| Formula | Space group | System | experiment | Theory | Remark | Result |
|---|---|---|---|---|---|---|
| Rh(acac)(CO)₂* → Rh(acac)(CO)* + CO* step on rhodium (111) bearing 11.4 Al per nm² | - | 1.57 nm² cell, acac: acetylacetonate | - | harmonic transition-state theory on RPBE//rev-vdW-DF2 | the surface itself rearranges; a bond is so stretched that an adsorbate may be little more than its pieces; it may split as it lands; the layer has a lower arrangement that the search missed; the search may have missed a lower arrangement of the layer; may be too fast, as any rise to the separated fragments isn't counted | log10 of the forward rate constant in s⁻¹ (200 °C) 3.6; log10 of the forward rate constant in s⁻¹ (300 °C) 5.1; log10 of the forward rate constant in s⁻¹ (400 °C) 6.2 |
| rhombohedral CaSi₂ | R3̄m | Clᵢ-V_Ca associate | - | PBEsol | not checked against measurements | formation energy relative to that of Cl's most stable site (extreme Ca-rich limit, where a native defect costs no energy) 2.68 eV; formation energy relative to that of Cl's most stable site (extreme Si-rich limit, where a native defect costs no energy) 0.00 eV; formation energy relative to that of Cl's most stable site (chemical potentials midway between their two extremes) 0.58 eV |
| hydroxylated α-quartz SiO₂(101̄0) with 7.6 vicinal silanol groups per nm² | - | C atom (bonded to 3 H and Al; C-Al 1.98 Å; one of 2 alike) of intact adsorbed AlMe3, surface coverage 0.76 nm⁻² | - | HSE06 ΔSCF on r²SCAN+rVV10 geometries | its lab check passed, but had no case like this | core-level C 1s binding energy (from the vacuum level of the adsorbate-free surface, calibrated to one measured line) 288.78 eV |
| cubic diamond (C) | - | O_C-V_C associate, overall spin moment 1 μB when the defect charge is +1, 2 μB when it is 0 | - | HISS | may be a broken-symmetry spin state | mass-weighted displacement ΔQ between the charge states (+1/0) 0.36 amu^½ Å; largest displacement of an atom between the charge states (+1/0) 0.06 Å |
| gaseous ZnMe(CH2tBu) | - | name: methyl(neopentyl)zinc | - | G0W0@ωB97X-D3(BJ)//ωB97X-D3(BJ) | not checked against measurements | binding energy of occupied level 8 (counted from the highest, with levels of like energy grouped) 13.7 eV; binding energy of occupied level 9 (counted from the highest, with levels of like energy grouped) 14.0 eV; binding energy of occupied level 10 (counted from the highest, with levels of like energy grouped) 15.1 eV; binding energy of occupied level 11 (counted from the highest, with levels of like energy grouped) 15.3 eV; binding energy of occupied level 12 (counted from the highest, with levels of like energy grouped) 16.3 eV; binding energy of occupied level 13 (counted from the highest, with levels of like energy grouped) 16.5 eV |
| RhAl | Pm-3m | Na migration by the vacancy mechanism, on Rh's site, paired with a vacancy of Rh | - | r2SCAN | not checked against measurements | solute-vacancy binding energy (positive if they attract) 0.14 eV |
| amorphous indium-zinc oxide (2:1 In:Zn) | - | In atom (bonded to 4 O at 2.03 to 2.15 Å), undefected host, quenched structure no. 8 | - | HSE06 on r²SCAN geometries | such values missed their lab check, which had only other elements; a learned potential made the glass | quadrupole coupling C_Q of ¹¹⁵In -352 MHz |
| reaction Ru(hfac)2(CO)2* + O* → Ru(CF3C(O)CC(CF3)O)(hfac)(CO)2* + OH* on Ru(0001) precovered with 5.0 O per nm² | - | 1.59 nm² cell, hfac: hexafluoroacetylacetonate | - | optB88-vdW//rev-vdW-DF2 | the same calculation in rev-vdW-DF2 missed its lab check on clean surfaces' barriers; the clean surface's cell may differ in width | energy of the transition state less that on the clean surface, both relative to the gas 1.25 eV |
| m-HfO₂ | - | Ba_Hf-Nb_Hf associate, global-minimum configuration found for each charge state | - | DD-r²SCAN | not checked against measurements | relaxation volume (charge -1, Fermi level at the valence band top) 16.2 Å³; relaxation volume (charge -1, Fermi level at the conduction band bottom) 14.9 Å³; slope of the formation energy with tensile biaxial strain in the (001) plane (charge -1, Fermi level at the valence band top) -362 meV/%; slope of the formation energy with tensile strain under uniaxial stress along [100] (charge -1, Fermi level at the valence band top) -154 meV/% |
| (Y, F) co-substituted perovskite SrZrO₃ (1 Y on Zr sites and 1 F on O sites per 8 formula units) | - | lowest-energy configuration found, zero stress, space group P1, pseudocubic axes a ≤ b ≤ c, single-domain response at 0 K and constant strain | - | r²SCAN+rVV10 with PBEsol's Born charges and ε∞ | this method missed its lab check; the cell is polar, so this may be a frozen ferroelectric's response | lowest principal static permittivity 28.8; middle principal static permittivity 30.7; highest principal static permittivity 36.5 |
| cubic Cu | Fm3̄m | Ni_Cu + N_i defect complex, 108-site supercell, pair separation 3.14 Å, 3 common host neighbors, N coordinated by 6 Cu | - | r2SCAN | - | change in the relaxation volume on pairing -0.2 Å³; largest displacement of a host atom 0.13 Å; Bader charge of Ni -0.06 e; shortest Ni-Cu distance 2.49 Å; displacement of Ni off the lattice site 0.05 Å; Bader charge of N -1.20 e |
| gas-phase formation of B(CH₃)₃ and Al(CH₃)₂Br from BBr(CH₃)₂ and Al(CH₃)₃ via ligand exchange | - | - | - | transition-state theory with Eckart tunneling on PBE0-D3(BJ)//ωB97X-D3(BJ) | not checked against measurements; overstated, as the saddle lies below the reactants | log10 of the rate constant in cm³ molecule⁻¹ s⁻¹ (100 °C, high-pressure limit) -12.7; log10 of the rate constant in cm³ molecule⁻¹ s⁻¹ (200 °C, high-pressure limit) -13.2; log10 of the rate constant in cm³ molecule⁻¹ s⁻¹ (300 °C, high-pressure limit) -13.5; log10 of the rate constant in cm³ molecule⁻¹ s⁻¹ (400 °C, high-pressure limit) -13.7 |
| aqueous reaction step CH₃C(O)OOH + Si(OH)₃(Si(GeH₃)(SiH₃)₂) → CH₃COOH + Si(OH)₃(OSi(GeH₃)(SiH₃)₂) | - | in pure water, 1 M undissociated molecules, continuum solvation only | - | r²SCAN-D4/SMD//B3LYP-D4 | checked against only a few measurements | Gibbs energy of reaction at 25 °C -496.0 kJ/mol |
| third transition state in the aqueous cleavage of the Si-N bond of Si(OSiH3)(NH2)2-NHSiH3 (a cluster model of silicon oxynitride) by two HF | - | 3 further explicit waters, etchant at 1 mol/L, its parts already together, associative path; at this point: Si-O forms | - | ωB97M-V/SMD//B3LYP-D4 | - | Si-N Wiberg bond order (bond to the leaving group) 0.77; intrinsic atomic orbital charge on the central Si 1.86 e; intrinsic atomic orbital charge on the leaving N -1.20 e; Si-O Wiberg bond order (forming bond) 0.04 |
| amorphous In-Zn oxide (In:Zn = 5:1) | - | In atom (bonded to 5 O at 2.02 to 2.21 Å), defect-free, quenched sample 7 | - | r2SCAN | such values missed their lab check, which had only other elements; a learned potential made the glass | quadrupole coupling C_Q of ¹¹⁵In -135 MHz; field-gradient asymmetry η 0.46 |
| intermediate in the gas-phase ligand metathesis GaF₃ + SnCl₄ → GaClF₂ + SnCl₃F | - | singlet state, old and new bonds both present | - | ωB97X-D3(BJ) | - | Ga-F distance (bond that the reaction breaks) 1.85 Å; Ga-F Mayer bond order (bond that the reaction breaks) 0.63; Sn-Cl distance (bond that the reaction breaks) 2.46 Å; Sn-Cl Mayer bond order (bond that the reaction breaks) 0.66; Ga-Cl distance (bond that the reaction forms) 2.30 Å; Ga-Cl Mayer bond order (bond that the reaction forms) 0.58 |
| amorphous Ga2O3 | - | O atom (bonded to 4 Ga; 3.93 Å from the defect) at an O vacancy (charge +2; the missing O was bonded to 3 Ga; nearest metals Ga at 2.1 Å, Ga at 2.1 Å, Ga at 2.2 Å, Ga at 3.1 Å and Ga at 3.1 Å) | - | LAK on r²SCAN geometries | such values missed their lab check; a learned potential made the glass | quadrupole coupling C_Q of ¹⁷O 1.89 MHz |
| a-In–Ga–Zn–O with cation ratio In:Ga:Zn = 1:1:4 | - | Ga atom (with a share of the trapped electrons; neighbours O at 1.89, 1.92 and 1.92 Å; nearest metal Zn at 2.57 Å; 1.57 Å from the defect) at an O vacancy (charge 0; the missing O was bonded to 1 In, 1 Ga and 2 Zn; nearest metals Ga at 1.6 Å, Zn at 1.7 Å, In at 2.1 Å, Zn at 2.6 Å and Ga at 3.3 Å) | - | r2SCAN | not checked against measurements; a learned potential made the glass; with the core hole its sign may differ | initial-state Ga 1s binding-energy shift (relative to its element's mean in the defect-free film) 0.32 eV; initial-state Ga 1s binding-energy shift (relative to the same atom without the defect) 0.22 eV |
| CoCl₂(101̄4) with a single CoCl₂ unit added | - | reaction Co* + CH3CN(g) → Co(CH3CN)* at the added Co atom (originally bonded to 4 Cl), cell area 1.49 nm² | - | rev-vdW-DF2//r²SCAN+rVV10 | not checked against measurements | reaction energy of the ligand's uptake -1.47 eV |
| orthorhombic TiSi | Pnma | Inᵢ diffusion, b < c < a | - | PBEsol on r²SCAN geometries | not checked against measurements | migration barrier (along [100]) 2.15 eV; migration barrier (in all three dimensions) 2.70 eV; solution energy at the highest saddle (against bulk In) 7.84 eV; energy of the true interstitial above the lowest form, where it takes a host atom's site 1.75 eV; migration barrier as a true interstitial, never resting on a host atom's site 0.94 eV |
| gaseous InCl2(OMe) | - | name: dichloro(methoxo)indium | - | binary-encounter-Bethe (BEB) theory on G0W0 levels//ωB97X-D3(BJ) | not checked against measurements | total electron-impact ionization cross section at 12 eV 0.176 Å²; total electron-impact ionization cross section at 15 eV 1.95 Å²; total electron-impact ionization cross section at 20 eV 5.40 Å²; total electron-impact ionization cross section at 30 eV 10.1 Å²; total electron-impact ionization cross section at 50 eV 14.2 Å²; total electron-impact ionization cross section at 70 eV 15.2 Å² |
| wurtzite GaN | - | Cd_Ga-Zn_Ga associate, charge -1, spin 1/2, about C1 symmetry, nucleus: Zn with 4 N at 2.00 to 2.02 Å, part of the defect, 2.01 Å from the atom with the most spin | - | PBEsol on HSE06 geometries | - | quadrupole coupling eQVzz/h of ⁶⁷Zn 15.9 MHz; net spin on the atom (in its Voronoi cell) 0.040 electrons |
| acetylacetone (enol) adsorbed on amorphous Si3N4 with 4.3 F and 4.3 NH per nm² | - | coverage 0.86 per nm², intact | - | r²SCAN+rVV10 | one small patch, and a learned potential made the glass; the surface is metastable, as it has a lower form | shortest hydrogen bond (N-H···O, from the surface's H to the acceptor) 2.15 Å |
| the aqueous cleavage of the Si-N bond of Si(NHSiH3)2F-NHSiH3 (a cluster model of silicon nitride) by HF with H3O⁺ | - | 3 further explicit waters, etchant at 1 mol/L, its parts already together, an alternative to the lowest path found, associative path | - | ωB97M-V/C-PCM//B3LYP-D4 | this method missed its lab check; the vibrations don't confirm a saddle; ωB97M-V's Si-N barriers are far below those from measured etch rates | Gibbs energy barrier at 25 °C (largest rise from the reactants or any minimum reached first) 46.2 kJ/mol |
| crystalline SrF₂ | Fm-3m | etch reaction SrF2(s) + PEt3(g) → SrF2(PEt3)(g) | - | rev-vdW-DF2//r²SCAN+rVV10 | only r2SCAN+rVV10 has a lab check's verdict | overall reaction energy per atom removed 3.41 eV |
| Si2CN4 | Aea2 | Ru on C's site | - | HSE06 | - | distance from the Ru atom to its nearest neighbour, N (charge -1) 1.73 Å; displacement of the Ru atom from the lattice site (charge -1) 1.20 Å; distance from the Ru atom to its nearest neighbour, N (charge -2) 1.72 Å; displacement of the Ru atom from the lattice site (charge -2) 1.14 Å; distance from the Ru atom to its nearest neighbour, N (charge -4) 1.88 Å; displacement of the Ru atom from the lattice site (charge -4) 1.79 Å |
| TiO₂(101) (anatase, clean surface) | - | surface Ti atom (bonded to 5 O, and to Cl of the adsorbate; 0.8 Å below the adsorbate-free surface's top heavy atom; one of 2 alike) beside reacted SiHCl3 (split into Cl2HSi (on O and Ti) and Cl (on Ti)), surface coverage 0.86 nm⁻² | - | HSE06 ΔSCF on r²SCAN+rVV10 geometries | its lab check passed, but had no case like this; its calibration, in a metal, may not carry over; other products may be lower; less sure for a transition metal in a compound | core-level Ti 2p3/2 binding energy (from the vacuum level of the adsorbate-free surface, calibrated to one measured line) 463.48 eV |
| gas-phase dissociation Cu(acac)(C2Me2)⁺ → Cu(acac) + MeC≡CMe⁺ | - | C2Me2: 2-butyne, acac: acetylacetonato | - | ωB97M-V//ωB97X-D3(BJ) | not checked against measurements; the double hybrid and the other functionals disagree | dissociation energy at 0 K 3.54 eV |
| added Ga atom in a-Al₃O₃N | - | energetically preferred site of each cell, arithmetic mean over cells | - | DD-PBE0 on r²SCAN geometries | not checked against measurements; a learned potential made the glass | transition level above valence band (+3/+1) 2.92 eV |
| zinc-blende InP | F-43m | Rh on In's site, net spin 2 μB at charge 0 and 3 μB at charge -1 | InP (F-43m): defect level above the valence band = 0.73 eV (for Rh, single acceptor, substitutional on cation site, hole trap, approximate, deep level transient spectroscopy) | r2SCAN | the spin is unsure; this method missed its lab check | transition level above valence band (0/-1) 0.69 eV; transition level below conduction band (0/-1) 0.34 eV |
| dissociation step *Ru(CH₃)Cl₃ → *RuCl₃ + *CH₃ on the (110) facet of RuAl terminated by both Al and Ru | - | - | - | RPBE//rev-vdW-DF2 | - | activation barrier from the adsorbed reactant 0.75 eV |
| gas-phase ion-pair formation e⁻ + CrO2(OH)(OiPr) → CrO2(OiPr)⁺ (rearranged) + OH⁻ + e⁻ | - | - | - | ωB97M-V//ωB97X-D3(BJ) | not checked against measurements | thermochemical threshold energy at 0 K 9.74 eV |